Simulation summary

Compound	Case	Theory	Remark	Result
substitutional Si on the S site in freestanding 2H-MoS2 monolayer	-	DFT-HSE06	such sites, shapes and spins missed their lab check	net spin polarization N_↑ − N_↓ in the 0 charge state 0.0 μ_B; d_min(Si–Mo) in charge state 0 2.35 angstrom; Bader partial charge on the Si atom, cell charge 0 0.49 e; net spin polarization N_↑ − N_↓ in the -1 charge state 1 μ_B; d_min(Si–Mo) in charge state -1 2.45 angstrom; Bader partial charge on the Si atom, cell charge -1 0.26 e
one Br atom on free-standing graphene with a single C vacancy	at the transition state for passing through	r2SCAN+rVV10	-	net spin magnetic moment μs 1 μ_B
substitutional Fe on the W site with an adjacent H adatom in freestanding single-layer 2H-WS2	-	DFT-HSE06	may be a broken-symmetry spin state; such sites, shapes and spins missed their lab check	net spin polarization N_↑ − N_↓ in the +1 charge state 2 μ_B
adsorbed Al atom (Al_ad) on free-standing monolayer 1T-ZrSe2	-	DFT-HSE06	such sites, shapes and spins missed their lab check	net spin polarization N_↑ − N_↓ in the +2 charge state 1 μ_B; d_min(Al–Se) in charge state +2 2.43 angstrom; vertical distance of Al above the outermost atomic plane, charge +2 1.15 angstrom; Bader partial charge on the Al atom, cell charge +2 1.64 e; net spin polarization N_↑ − N_↓ in the +1 charge state 0.0 μ_B; d_min(Al–Se) in charge state +1 2.73 angstrom
Ti_S(inner) in freestanding 1L TiS3	-	DFT-HSE06	the same atoms are lower as another defect; the spin is unsure; may be a broken-symmetry spin state; a carrier spreads over the cell; such sites, shapes and spins missed their lab check	net spin polarization N_↑ − N_↓ in the 0 charge state 2 μ_B
an O vacancy with added 2 H near the interface of amorphous Al2O3 on bixbyite In2O3(001)	1.9 Å into the amorphous Al2O3 from interface 1	DFT-HSE06	one site in one model; the passivant doesn't stay bonded at the defect	net spin magnetic moment in charge state +4 0.00 μ_B
a Si dangling bond (backed by three Si) near the interface of Al2O3/SiO2 on Si(001)	0.7 Å into the Si from interface 4, the lower (001) face of Si against SiO2	DFT-HSE06	one site in one model	net spin magnetic moment in charge state -1 0.00 μ_B; nearest-neighbour distance of the Si atom (Si–Si), q = -1 2.366 angstrom; partial charge of the silicon atom from intrinsic atomic orbitals, charge state -1 -0.32 e
Ti atom occupying the B lattice site of a freestanding h-BN single layer	-	DFT-HSE06	such sites, shapes and spins missed their lab check	net spin polarization N_↑ − N_↓ in the -1 charge state 2 μ_B; d_min(Ti–N) in charge state -1 1.95 angstrom; Bader partial charge on the Ti atom, cell charge -1 1.16 e